Computed values

compound  space group  case  theory  remark  result
Mn2FeNi  P4/mmm, No. 123  -2.25% [110] uniaxial strain  PBE  -  a 2.840 Å; c-axis lattice parameter 11.62 Å; mass density 7.957 g/cc; nearest-neighbor distance averaged over all atoms 2.451 Å; d_min(Ni–first shell) 2.491 Å; largest Ni–ligand distance in the first coordination shell 2.524 Å
Sr3CoSb2O9  Immm  -  PBE+U  -  largest atomic spin magnetic moment 2.680 μ_B
Sn3SSe2  P-3m1, No. 164  -  PBEsol  without LO-TO splitting  highest-frequency Γ mode without LO–TO splitting 200 1/cm
ordered PtS0.75Se1.25  P3m1, No. 156  -2.4% biaxial strain parallel to (0001)  LDA  -  density of states N(E) averaged over approximately E_F ± 0.4 eV 0.222 states/eV per atom
zinc tin trioxide  R3c, No. 161  -  PBE+D3(BJ)  -  electron effective mass m* 0.18 m0
BiSbSe2Te  R3m, No. 160  -0.75% biaxial strain parallel to (0001)  revPBE+D3  -  E_strained − E_unstrained 0.866 meV/atom; average in-plane stress (tensile positive) -0.601 GPa
W2MoCrC4  Pmm2, No. 25  ordered Pmm2 structure with 67% unlike-atom pairs  r²SCAN  -  a 2.882 Å; cell parameter along the b axis 5.562 Å; c-axis lattice parameter 4.968 Å; mass density 11.76 g/cc; nearest-neighbor distance averaged over all atoms 2.141 Å
ordered Al0.5InGa0.5S3  R3, No. 146  -  MACE-MPA-0 (machine-learned potential)  -  ΔE_f -0.61 eV per atom
ordered W0.25Mo0.75  P2/m, No. 10  -3% biaxial strain parallel to (001)  PBE  -  theoretical band gap 0.00 eV
SnCrO5  I4mm, No. 107  at 1.5 GPa  PET-OMat-S (machine-learned potential)  -  average volume per atom 17.2 Å³ per atom
Ag3LiS2  Ibam, No. 72  -  PBEsol  -  average volume per atom 20.7 Å³ per atom
ordered Cd0.5Zn0.5O  P3m1, No. 156  -  MACE-MPA-0 (machine-learned potential)  -  ΔE_f -1.31 eV per atom
Re3Co5  Pmm2, No. 25  +1.2% biaxial strain parallel to (010)  PBEsol  -  density of states N(E) averaged over approximately E_F ± 0.2 eV 1.023 states/eV per atom; spin polarization near the Fermi level -20.80 %; largest atomic spin magnetic moment 1.336 μ_B; E_strained − E_unstrained 5.965 meV/atom; average in-plane stress (tensile positive) 6.542 GPa
MgBe2P2  P-3m1, No. 164  -  SCAN  without LO-TO splitting  highest-frequency Γ mode without LO–TO splitting 531 1/cm
Al4SeS3  Pm  -  PET-OMat-S (machine-learned potential)  -  Hill shear modulus 17.70 GPa; Hill Young's modulus E_H 44.62 GPa; Poisson's ratio from the Hill-averaged bulk and shear moduli 0.261; longitudinal sound speed in the polycrystalline material 4.777 km/s; speed of sound (shear waves, polycrystal) 2.718 km/s; elastic Debye temperature θ_D 309.6 K
TaWMoN3  P3m1  -  PET-OMAD-S (machine-learned potential)  -  bulk modulus 336 GPa